Calculated properties

We ran r2SCAN meta-GGA on the point defect N_O (site 3 of 6) in ordered Hf0.75Zr0.25O2 (Pmm2, No. 25) (12.5% N doping) (remark: doubtful) and found that its calculated largest spacing between adjacent energy levels near the Fermi level is 2.344 eV.